{"formula": "Rh4CoNi5", "sg": "C2/m", "xc": "LDA", "remark": "doubtful: it includes the strain energy of another functional's geometry", "formation energy [eV per atom]": 0.10}
{"formula": "Ta5Mo4Pt", "sg": "P4/mmm", "xc": "vdW-DF3-opt2", "remark": "doubtful: it includes the strain energy of another functional's geometry", "formation energy [eV per atom]": -0.25}